Computed values

Within PBEsol, LuAlSi [Cmcm, #63] (r2SCAN structure, axes a < c < b) is found to have an average Fermi velocity of 7.19 ×10⁵ m/s. Within r2SCAN, nickeline (NiAs) [P63/mmc] (r2SCAN structure) (remark: the lattice has imaginary phonons at 295 K in one or more functionals) is found to have an average Fermi velocity of 7.64 ×10⁵ m/s. Zr2PdSb3 [P-4m2, #115] (r2SCAN structure) was studied in HSE06, where its average Fermi velocity equals 6.93 ×10⁵ m/s. Within LAK, LiCaSn [P-6m2] (r2SCAN structure) is found to have an average Fermi velocity of 4.76 ×10⁵ m/s. Within HSE06, ScAu2 [I4/mmm] (r2SCAN structure) is found to have an average Fermi velocity of 8.20 ×10⁵ m/s. Lu3Pt4 [R-3, #148] (r2SCAN structure) was studied in LAK, where its average Fermi velocity equals 5.33 ×10⁵ m/s. AgTe3 [Im-3m, #229] (r2SCAN structure) was studied in HSE06 (remark: without dispersion, so weakly bound layers or chains may lie too far apart; the lattice has imaginary phonons at 295 K in one or more functionals), where its average Fermi velocity equals 12.3 ×10⁵ m/s. Within r2SCAN, cubic Laves phase YNi2 (r2SCAN structure) is found to have an average Fermi velocity of 4.00 ×10⁵ m/s. Within PBEsol, Bi2Ge3Te6 [R3m, #160] (r2SCAN structure) (remark: without dispersion, so weakly bound layers or chains may lie too far apart; it has a gap, or nearly one, in some functional, so may be no metal) is found to have an average Fermi velocity of 3.49 ×10⁵ m/s. Zr2Ni12P7 [P-6] (r2SCAN structure) was studied in r2SCAN + spin-orbit coupling, where its average Fermi velocity equals 1.95 ×10⁵ m/s. Ca2Cu2Ga [Immm, #71] (r2SCAN structure, axes a < b < c) was studied in LAK, where its average Fermi velocity equals 6.78 ×10⁵ m/s. Within r2SCAN + spin-orbit coupling, YAgSi [P-62m] (r2SCAN structure) is found to have an average Fermi velocity of 3.41 ×10⁵ m/s. Within PBEsol, Ca2Pd2In [C2/c] (r2SCAN structure, axes b < c < a) is found to have an average Fermi velocity of 5.38 ×10⁵ m/s. Within r2SCAN, famatinite Cu3SbS4 [I-42m, #121] (r2SCAN structure) (remark: it has a gap, or nearly one, in some functional, so may be no metal) is found to have an average Fermi velocity of 2.51 ×10⁵ m/s. Within LAK, Al2CuMg [Cmcm, #63] (r2SCAN structure, axes a < c < b) is found to have an average Fermi velocity of 10.6 ×10⁵ m/s. A15 Mo3Ge (r2SCAN structure) was studied in r2SCAN, where its average Fermi velocity equals 6.46 ×10⁵ m/s.